Calculated properties

According to HSE12s, SrSnC (strontium tin carbide) in P4/nmm (using the SrSnN cell parameters) has a density of states within about 0.2 eV of the Fermi level of 0.253 states/eV per atom. According to PBEsol, Ti5In in P-62m (+0.5% biaxial strain in the (0001) plane) (remark: without LO-TO splitting) has a highest zone-center phonon frequency of 249 cm-1. At the HSE06 level, Ge5Si3 in Cm (+1% biaxial strain in the (010) plane) (remark: without LO-TO splitting) shows a highest zone-center phonon frequency of 410 cm-1. According to HSE06, KAg2PO3S in Cm has a calculated band gap of 2.7 eV.